Computed values

amorphous Al2O3 sandwiched between TiN(001) electrodes, Al atom (bonded to 3 O at 1.84 to 1.87 Å; 1.6 Å from the defect's centre; 3.6 Å into the amorphous Al2O3 from the electrode's outer plane) at an O vacancy (2.2 Å into the amorphous Al2O3 from the electrode's outer plane) in a stack | LAK ΔSCF on r²SCAN geometries (remark: atoms' shifts narrowly missed their lab check; one small model of the interface; the stack has a lower, rebuilt form; the oxide's binding energies are probably too high) | Al 2p BE (vs. E_F, calibrated to one measured line) 75.49 eV
(010)-oriented monoclinic ZrO2 between two (001)-oriented TiN electrodes, added Al atom (bonded to 5 O at 1.78 to 1.97 Å; 2.4 Å into the monoclinic ZrO2(010) from the electrode's outer plane) at Al on N's site (2.4 Å into the monoclinic ZrO2(010) from the electrode's outer plane) in a stack | LAK ΔSCF on r²SCAN geometries (remark: atoms' shifts narrowly missed their lab check; one small model of the interface; the stack has a lower, rebuilt form; includes a wider rearrangement of the stack; atoms move off their sites; the stack's own moments are left out; the oxide's binding energies are probably too high) | Al 2p BE (vs. E_F, calibrated to one measured line) 75.37 eV